Computed values

- YAuGe (P-62m): r²SCAN states at the Fermi level 0.12 per eV per atom
- Zr4InSiC2 (P-6m2): r²SCAN states at the Fermi level 0.35 per eV per atom
- cubic SnInCu (F4̄3m): r²SCAN states at the Fermi level 0.34 per eV per atom
- rhombohedral BiSnAs₂ (R3̄m): r2SCAN+rVV10 states at the Fermi level 0.43 per eV per atom
- orthorhombic Gd₄C₂Cl₃ (Pnma): r²SCAN states at the Fermi level 0.21 per eV per atom
- hexagonal Ir₃ErB₂ (P6/mmm): r²SCAN states at the Fermi level 0.28 per eV per atom
- monoclinic RhGaO₄ (P2₁/c): r²SCAN states at the Fermi level 0.11 per eV per atom
- orthorhombic Ta₃MnSe₈ (Imm2): r2SCAN+rVV10 states at the Fermi level 0.36 per eV per atom
- Mg3Ga5 (Cmcm): r²SCAN states at the Fermi level 0.22 per eV per atom
- orthorhombic SnNi₂LaN (Cmcm): r²SCAN states at the Fermi level 0.55 per eV per atom
- Cr2CoRu (Pmmm): r²SCAN states at the Fermi level 1.24 per eV per atom
- SrNiIrGe2 (I-4m2): r²SCAN states at the Fermi level 0.42 per eV per atom
- Ca2Pd2Cu (Immm): r²SCAN states at the Fermi level 0.31 per eV per atom
- orthorhombic Sn₂InMg (Cmcm): r²SCAN states at the Fermi level 0.42 per eV per atom
- Ti2MnGa2 (P4/mbm): r²SCAN states at the Fermi level 0.80 per eV per atom
- trigonal Cu₃Pt₂Sc₄ (P3̄m1): r²SCAN states at the Fermi level 0.62 per eV per atom